First-principles data

We ran HSE06, as a correction to r2SCAN+rVV10 on a (H₃O)HgF₃(0001) slab [No. 148] and found that its ionisation energy by HSE06 is 9.22 eV and its electron affinity by HSE06 at the most stable face is 4.90 eV.
We ran r2SCAN on Si₂(CN₂)N₂ [No. 41] and found that its density is 2.23 g/cm³, its energy above competing phases is 85 meV/atom and its cohesive energy is 5.93 eV/atom.
When Ba₄Ta₆O₁₉ [No. 197] is calculated with r2SCAN, the shear modulus is 47 GPa and the Young's modulus is 120 GPa.
We ran r2SCAN on an Al₂(CN₂)₃(10-10) slab [No. 167] and found that its surface energy is 0.7 J/m2.